DFT results

Tl3VSe4 (#217), substitutional Br impurity at the Se site; r2SCAN+rVV10 with HSE06 band edges (remark: further charges may be stable); transition level above valence band (0/-1) 1.57 eV; transition level below conduction band (0/-1) 0.73 eV
MnRh4Ge2 (#166); r2SCAN+SOC; orbital moments (spins along c, Mn) 0.022 μB; orbital moments (spins along a, Mn) 0.024 μB
Co2Rh9Ir (#123); r2SCAN meta-GGA; quadrupole coupling size (Ir) 38.9 MHz; highest NQR line (Ir) 19.4 MHz
AgSnO(AsO4) (#15), O vacancy, crystallographic site 8f, atomic coordinates (0.1, 0.21, 0.62); DD-RSH-CAM (remark: further charges may be stable); transition level above valence band (+2/0) 1.73 eV; transition level below conduction band (+2/0) 2.24 eV
LiHo3Ge2O8F2 (#15), O antisite on the F site, under the most favorable growth conditions for the defect; r2SCAN with HSE06 band edges; formation energy with Fermi level at valence band top (charge +1) 0.08 eV; formation energy with Fermi level at valence band top (charge 0) 1.44 eV; formation energy with Fermi level at valence band top (charge -1) 3.54 eV
tavorite LiFe(SO4)F (P-1), at 300 K; r2SCAN+U; frequency below which heat is carried (90%) 169 cm-1
SrFe(AsO4)2 (#12); r2SCAN+SOC; orbital moments (spins along [−0.11 0.08 1], Fe) 0.004 μB; orbital moments (spins along [−0.01 1 −0.05], Fe) 0.003 μB
K6HgO2 (#162); r2SCAN+rVV10; field gradient Vzz (Hg) 13.1 ×10²¹ V/m²; field gradient's asymmetry (Hg) 0.00
Rb2LaOsO6 (#225); HSE06 hybrid DFT; sizes of the largest moments within atomic spheres (Os) 0.51 μB
TaVMn2Ir2Al2 (#115), 193Ir Mössbauer spectroscopy; r2SCAN meta-GGA; quadrupole splitting (Ir) -0.09 mm/s; field gradient Vzz (Ir) -0.57 ×10²¹ V/m²; field gradient's asymmetry (Ir) 0.70
YInSeS (#187), valence-band holes; r2SCAN+SOC (remark: The undoped crystal's own electrons and holes change the coefficient by 10 μV/K or more up to 10¹⁸ per cm³ at 900 K, and the second set's often at heavier doping and lower temperature too. Those values hang on the gap, and on giving electrons and holes the same relaxation time. r2SCAN usually makes a gap too narrow. HSE06 gives these bands a gap of 1.16 eV); highest power factor over relaxation time (900 K) 11 ×10¹⁰ W/(m K² s)
α-cristobalite SiO2 (P41212), at 300 K; r2SCAN meta-GGA; frequency below which heat is carried (50%) 90 cm-1; frequency below which heat is carried (90%) 388 cm-1
ilmenite-type CaSnO3, substitutional Cl impurity at the O site, under the most favorable growth conditions for the defect; r2SCAN with HSE06 band edges (remark: further charges may be stable); formation energy with Fermi level at valence band top (charge +1) -1.22 eV
diamond-cubic Ge (#227), monovacancy next to a monovacancy; HSE06 hybrid DFT; binding energy (positive if they attract) (Fermi level at the valence band's top) 1.52 eV; binding energy (positive if they attract) (between neutral defects) 1.52 eV
Au2Al2Sn (#139), 197Au Mössbauer spectroscopy; r2SCAN meta-GGA; quadrupole splitting (Au) -1.82 mm/s; field gradient Vzz (Au) -17.1 ×10²¹ V/m²; field gradient's asymmetry (Au) 0.00
Bi2MgTe4 (#166), valence-band holes; HSE06+SOC; Seebeck coefficient at 900 K (doping 1e+19 per cm³) 44 μV/K
HfSe3/PtO2 van der Waals heterostructure; r2SCAN+rVV10 with HSE06 band edges; electron barrier from the lower sheet into the upper -0.046 eV
Fe2IrSi (F-43m); r2SCAN meta-GGA; universal anisotropy index 3.2
Cd2SnSiAs4 (I-42m); HSE06+SOC; undoped carriers of each sign (300 K) 1.3e+17 per cm³; undoped carriers of each sign (600 K) 1.6e+18 per cm³; undoped carriers of each sign (900 K) 7.5e+18 per cm³
Co3Cr3Te2O16 (Cm); r2SCAN+U; formation energy -1.44 eV per atom
Bi4GeSe7 (#164), valence-band holes; r2SCAN+SOC (remark: The undoped crystal's own electrons and holes change the coefficient by 10 μV/K or more up to 10¹⁸ per cm³ at 300 K, up to 10¹⁹ at 600 K and up to 10²⁰ at 900 K, and the second set's often at heavier doping and lower temperature too. Those values, of which some even have their sign reversed, hang on the gap, and on giving electrons and holes the same relaxation time. r2SCAN usually makes a gap too narrow. HSE06 gives these bands a gap of 0.23 eV); Seebeck coefficient at 900 K (doping 1e+18 per cm³) -38 μV/K; Seebeck coefficient at 900 K (doping 1e+19 per cm³) 17 μV/K
AgNiS2 (#166); r2SCAN+SOC; magnetic anisotropy constant -0.15 MJ/m³; magnetic anisotropy energy -0.066 meV per magnetic atom
NiRuIr3 (#11); r2SCAN meta-GGA; field gradient's asymmetry (Ni) 0.15
SrIrGe2 (#63); r2SCAN meta-GGA; quadrupole coupling size (Ir) 269 MHz; highest NQR line (Ir) 146 MHz